Calculated properties

According to DFT (PBEsol), HfLu2Au (space group P4/mmm) has an average DOS within approximately ±0.2 eV of the Fermi level of 0.796 states/eV per atom, a Fermi-surface average of vF of 3.614 10⁵ m/s, a shear modulus (VRH average) of 43.63 GPa, a VRH Young's modulus of 112.2 GPa, a stiffness matrix element C11 of 146.0 GPa and a stiffness matrix element C12 of 43.69 GPa.
According to HISS, LaInSb2Te6 (space group Imm2) (remark: doubtful) has an average DOS within approximately ±0.2 eV of the Fermi level of 0.294 states/eV per atom.
At the r2SCAN+SOC level, HfInS2 (space group R-3m) shows an average DOS within approximately ±0.2 eV of the Fermi level of 0.389 states/eV per atom and a Fermi-surface average of vF of 6.067 10⁵ m/s.
At the DFT (PBEsol) level, Ta2NbSiC4 (space group P3m1) shows an average DOS within approximately ±0.2 eV of the Fermi level of 0.467 states/eV per atom, a shear modulus (VRH average) of 76.44 GPa, a VRH Young's modulus of 204.9 GPa, a stiffness matrix element C11 of 331.9 GPa, a stiffness matrix element C12 of 135.2 GPa and a stiffness matrix element C13 of 153.9 GPa.
According to TM, MnNi2Al (space group Fm-3m) has an average DOS within approximately ±0.2 eV of the Fermi level of 0.682 states/eV per atom, a Fermi-surface average of vF of 4.222 10⁵ m/s, a spin polarisation near the Fermi level of -39.32 % and a max. atomic spin moment ms of 3.398 μB.
According to BEEF-vdW, W4AlC2As (space group P-6m2) has an average DOS within approximately ±0.2 eV of the Fermi level of 0.625 states/eV per atom.
At the rMS-RPBEl level, RuPt2Zn (space group P4/mmm) shows an average DOS within approximately ±0.2 eV of the Fermi level of 0.896 states/eV per atom and a Fermi-surface average of vF of 3.794 10⁵ m/s.
At the AM05 level, Co2NiGe2 (space group R3m) (P = 12 GPa) shows an average DOS within approximately ±0.2 eV of the Fermi level of 0.477 states/eV per atom.
According to r2SCAN meta-GGA, HfFeNiSi2 (space group I-4m2) (-0.8% uniaxial strain parallel to [001]) has an average DOS within approximately ±0.2 eV of the Fermi level of 0.492 states/eV per atom, a strain energy of 0.813 meV atom⁻¹ and a uniaxial stress (tension positive) of -2.246 GPa.
According to DFT (PBEsol), Ta2Nb2MoP5 (space group P-6m2) has an average DOS within approximately ±0.2 eV of the Fermi level of 0.272 states/eV per atom, a shear modulus (VRH average) of 133.9 GPa, a VRH Young's modulus of 332.1 GPa, a stiffness matrix element C11 of 313.6 GPa, a stiffness matrix element C12 of 116.7 GPa and a stiffness matrix element C13 of 164.7 GPa.
According to r2SCAN meta-GGA, BaLuTe2 (space group P4/mmm) (using the BaLaTe2 cell parameters) has an average DOS within approximately ±0.2 eV of the Fermi level of 0.594 states/eV per atom, a Fermi-surface average of vF of 5.340 10⁵ m/s, an unscreened plasma energy averaged over polarisation directions of 3.667 eV, an intraband plasma frequency ωp (E ∥ ab) of 3.696 eV, a c-axis Drude plasma frequency of 3.607 eV and a (ρλ)_avg over directions of 21.72 10⁻¹⁶ Ω m².
At the DFT-LDA level, YScPd2 (space group Fm-3m) shows an average DOS within approximately ±0.2 eV of the Fermi level of 0.664 states/eV per atom and a Fermi-surface average of vF of 5.997 10⁵ m/s.
According to rVV10, Ge3S4Te2 (space group P3m1) has an average DOS within approximately ±0.2 eV of the Fermi level of 0.468 states/eV per atom.
At the revTPSS level, BaMgAg (space group P-6m2) shows an average DOS within approximately ±0.2 eV of the Fermi level of 0.700 states/eV per atom and a Fermi-surface average of vF of 5.001 10⁵ m/s.
According to DFT (PBEsol), BaSb2O6 (space group P4/mmm) has an average DOS within approximately ±0.2 eV of the Fermi level of 0.241 states/eV per atom.
At the DFT (PBEsol) level, Hf2ZrTiN4 (space group Pmmm) shows an average DOS within approximately ±0.2 eV of the Fermi level of 0.352 states/eV per atom.